First-principles data

[HSE06 hybrid DFT] V5Al4 (I4/mmm), Ti substituting for V (next to 6 Al and 6 V), 1 in 15: density of states N(E) averaged over approximately E_F ± 0.4 eV = 0.414 states/eV per atom
[HSE12s] tetragonal ordered Mg₀.₅Zn₀.₅Sc (P4/mmm), neutral Sc-on-Mg antisite, 32-atom host supercell: density of states N(E) averaged over approximately E_F ± 0.4 eV = 0.734 states/eV per atom
[optB88-vdW] trigonal TiNbSi (P31m), W on the Ti site, site fraction 1/9: density of states N(E) averaged over approximately E_F ± 0.4 eV = 0.801 states/eV per atom
[DFT (PBEsol)] orthorhombic lanthanum titanium trioxide (Pnma): density of states N(E) averaged over approximately E_F ± 0.4 eV = 0.444 states/eV per atom
[r2SCAN meta-GGA] rhombohedral Pd₂AuSi₄ (R3̄m): density of states N(E) averaged over approximately E_F ± 0.4 eV = 0.298 states/eV per atom
[HSE06+D3(BJ)] Zr3TiTe8 (R-3m) (remark: doubtful): density of states N(E) averaged over approximately E_F ± 0.4 eV = 0.187 states/eV per atom
[r2SCAN-L] hexagonal Ta₅CdS₁₂ (P6̄2m), two solute atoms near each other: density of states N(E) averaged over approximately E_F ± 0.4 eV = 0.526 states/eV per atom
[HSE06+D3(BJ)] ZrTi2SnSe8 (C2/m): density of states N(E) averaged over approximately E_F ± 0.4 eV = 0.121 states/eV per atom
[optB88-vdW] trigonal Ca₂Pd₉Sb₄ (P3̄m1), neutral missing Pd atom (next to 3 Ca, 5 Pd and 3 Sb), 45-atom host supercell: density of states N(E) averaged over approximately E_F ± 0.4 eV = 0.493 states/eV per atom
[r2SCAN+rVV10] Heusler FeCo₂Ge, Cr on the Co site, site fraction 1/16 (remark: doubtful): density of states N(E) averaged over approximately E_F ± 0.4 eV = 0.246 states/eV per atom, spin polarization near the Fermi level = 45.68 %, net spin magnetic moment per cell = 45 μ_B, maximum atom-resolved spin moment = 3.145 μ_B
[r2SCAN meta-GGA] PbSi5Ge6 (P3m1), neutral Pb-on-Si antisite (site 4 of 5), 36-atom cell: density of states N(E) averaged over approximately E_F ± 0.4 eV = 0.145 states/eV per atom
[HSE06 hybrid DFT] SrZn2GeSi (I4mm), neutral Si vacancy, 25-atom cell: density of states N(E) averaged over approximately E_F ± 0.4 eV = 0.182 states/eV per atom
[HISS] Ta8CuN9 (R3m), middle pair: density of states N(E) averaged over approximately E_F ± 0.4 eV = 0.181 states/eV per atom
[DFT (PBEsol)] tetragonal Mg₂PdGa₈ (P4/mmm): density of states N(E) averaged over approximately E_F ± 0.4 eV = 0.358 states/eV per atom
[DFT (PBEsol)] orthorhombic Zr₄SiC₂ (Cmcm), P on the C site, site fraction 1/8 (remark: doubtful: it relaxed to a cell whose proportions differ from the given one's by over 8%): density of states N(E) averaged over approximately E_F ± 0.4 eV = 0.488 states/eV per atom
[HISS] orthorhombic LiPtPd₂ (Cmmm): density of states N(E) averaged over approximately E_F ± 0.4 eV = 0.489 states/eV per atom